First-principles data

r2SCAN run on lead palladium chloride Pb2PdCl6 (P21/c), (001) facet, film 16.1 angstroms in thickness finished: ionization potential (IP) = 6.5 eV
rev-vdW-DF2 run on SrRuGe3 (P63/mmc) (remark: doubtful) finished: mean density of states in a window of roughly ±0.2 eV centred on E_F = 0.378 states/eV per atom
PBEsol run on L12 ScIr3 (Pm-3m), neutral Sc-on-Ir antisite, 32-atom cell, Sc-rich finished: E_form = -0.9 eV
PBEsol run on titanium indium selenide Ti3In2Se6 (C2/m), (010) facet, film 10.6 angstroms in thickness finished: specific surface energy = 0.6 J/m2
r2SCAN run on Fe2Pt3Ni3 intermetallic (F222), neutral V_Pt defect (next to 4 Fe, 6 Ni and 2 Pt), 32-atom supercell, elemental reference states finished: E_form = 2.2 eV
SOGGA run on Zr4NbZn3 intermetallic (P4/mmm), Na_Zr defect (next to 4 Nb, 4 Zn and 6 Zr), 6.25% Na doping finished: mean density of states in a window of roughly ±0.4 eV centred on E_F = 0.873 states/eV per atom
PET-OMAD-S (machine-learned potential) run on Al4Zr2C5 (R-3m), Au substituting for Zr, 1 in 8 finished: energy of substitution = 6.5 eV
r2SCAN run on La3Pt2NiZnSn2 (010) surface (Amm2), film 6.5 angstroms in thickness finished: specific surface energy = 1.0 J/m2
r2SCAN run on SrCa5Zn6 intermetallic (C2/m), neutral V_Zn defect (next to 7 Ca, 1 Sr and 6 Zn), 36-atom supercell, elemental reference states finished: E_form = 0.7 eV
rVV10 run on zirconium vanadium telluride Zr2VTe6 (C2/m), atomically thin sheet, thickness 1 layer finished: ΔH_f = -0.5 eV per atom
HSE06 run on MnCdAl4O8 (F-43m) finished: bulk modulus = 199 GPa
HSE06 run on Cd6SSe2Te3 (Pmm2), neutral Cu_i defect, periodic cell with 24 atoms finished: computed maximum bandgap in the neighbourhood of the Fermi energy = 1.114 eV, computed energy separation between the highest filled and lowest empty states = 0.000 eV